| Compound | Space group | Theory | Worst-axis ρ0λ [×10⁻¹⁶ Ω m²] |
|---|---|---|---|
| AuPd5Sb | P4/mmm | r²SCAN | 11.9 |
| Bi3Pt3NbMg2 | Cc | r²SCAN | 745 |
| Zn2Pt2Mg3 | C2/m | r²SCAN | 9.69 |
| AuRhV | Cmcm | r²SCAN | 29.1 |